Computed values

crystal & case & method & remark & result \\
\hline
Pt(111) on top of WO₃(010) & - & r2SCAN+rVV10 & - & spacing 1.88 Å \\
MnF₂(100) (P4₂/mnm)/GaAs(110) (F4̄3m) junction & - & r2SCAN+rVV10 & - & work of separation 0.29 J/m²; shortest distance across 3.01 Å; interface dipole 0.53 eV \\
H_i at the Pt(311)/GaN(101̄0) interface & 2.02×10¹⁴ per cm² & DFT-HSE06 & the contact is strongly strained; the reference site may not be converged; a lone dopant may differ; an idealized interface; the same calculation in r2SCAN failed its lab check on Si and Ge & segregation energy (from the interior of GaN) -3.44 eV; segregation energy (from the interior of Pt) -1.65 eV; partition energy (inside Pt less inside GaN) -1.79 eV \\
Pnma SrCaSn(001) on P63/mmc WSe2(0001) & - & r2SCAN+rVV10 with HSE06 band edges & - & valence offset (film less substrate) 1.04 eV; conduction offset (film less substrate) 0.24 eV \\
Pnma Sb2Se3(100) on Cmc21 Sr2Nb2O7(010) & - & r2SCAN+rVV10 with HSE06 band edges & - & valence offset (film less substrate) 2.31 eV; conduction offset (film less substrate) -0.40 eV \\
Sc₃Si₅/BeTe(001) contact & - & r2SCAN with HSE06 band edges & this method failed a lab check: a barrier's change between two contacts on one III–V crystal; this method failed a lab check: a barrier's change between two nitrides or other such compounds on Si or Ge & electron barrier 2.03 eV; hole barrier 0.38 eV \\
ScAl₃N₄(010) (Cm) [wurtzite (11-20)]/NiSi₃P₄(101) (I4̄2m) junction & - & r2SCAN+rVV10 & - & work of separation 1.54 J/m²; shortest distance across 1.77 Å; interface dipole -2.12 eV \\
TiAl₃(001) (I4/mmm)/PbS(100) (Fm3̄m) junction & - & r2SCAN+rVV10 & - & shortest distance across 2.38 Å; interface dipole 0.37 eV \\
film of crystalline WC on Al₂O₃ & - & DFT-r2SCAN & a learned potential made the glass; this method failed its lab check & effective work function 4.012 eV \\
C49-TiSi2 on Cd2SeTe(110) & - & r2SCAN with HSE06 band edges & this method failed a lab check: a barrier's change between two contacts on one III–V crystal; this method failed a lab check: a barrier's change between two nitrides or other such compounds on Si or Ge & electron barrier -0.05 eV; hole barrier 1.15 eV \\
YSn₃/InGaP₂(110) contact & - & r2SCAN with HSE06 band edges & this method failed its lab check & electron barrier 0.82 eV; hole barrier 0.91 eV \\
W/diamond(001) contact & - & r2SCAN with HSE06 band edges & this method failed its lab check & electron barrier 3.91 eV; hole barrier 1.39 eV \\
P42/ncm AuBr(001) on Fd-3m Ge(100) & - & r2SCAN+rVV10 with HSE06 band edges & - & valence offset (film less substrate) -1.67 eV; conduction offset (film less substrate) 0.16 eV \\
Ni(111) on Sr-ended SrZrO3(101) (orthorhombic perovskite structure) & - & r2SCAN+rVV10 & this method failed a lab check: a work of adhesion's change between two substrates & work of separation 1.37 J/m²; work of adhesion (at most twice the metal's surface energy) 1.37 J/m²; contact angle 116 degrees \\
TaRu(111) (P4/mmm)/Sc₂Si₂O₇(010) (C2/m) junction & - & r2SCAN+rVV10 & this method failed a lab check: work of separation & work of separation 2.52 J/m² \\
β-Ga₂O₃–β-(AlₓIn₁₋ₓ)₂O₃ (x = 0.75) heterointerface on a (2̄01) β-Al₁.₂₅In₀.₅Ga₀.₂₅O₃ substrate & - & a dielectric-dependent hybrid + spin-orbit coupling & this method failed a lab check: barrier for holes & hole barrier from the first layer into the second 0.086 eV \\
YIn₃/SiGe(110) contact & - & DFT-r2SCAN & - & interface energy 0.65 J/m² \\
ZnSe(100) (F4̄3m)/GaP(100) (F4̄3m) junction, fit 2 & - & DFT-HSE06 & - & valence offset (film less substrate) -0.11 eV \\
Zr₂Rh/BP(110) contact & - & DFT-r2SCAN & - & interface energy -0.45 J/m² \\
Ni(111) on top of IrO₂(110) & - & r2SCAN+rVV10 & - & spacing 1.36 Å \\
Ge₀.₉Tb₀.₁O₁.₉₅/GaN & - & r2SCAN with hybrid band edges & a learned potential made the glass; this method failed a lab check: barrier for electrons; 4f levels left out & electron barrier 1.116 eV \\
PbI2 on Mo0.5W0.5Te2 & - & r2SCAN+rVV10 with HSE06 band edges & this method failed a lab check: barrier for holes & hole barrier from the lower sheet into the upper 1.876 eV \\
PtSeS/PtTeSe heterobilayer & - & HSE06 with r2SCAN's spin-orbit shift & - & calculated lower sheet's gap 1.131 eV; calculated upper sheet's gap 2.111 eV \\
CuInTe₂(103) (I4̄2d)/WS₂(0001) (P6₃/mmc) junction & - & r2SCAN+rVV10 & - & work of separation 0.23 J/m²; shortest distance across 2.26 Å; interface dipole 0.25 eV \\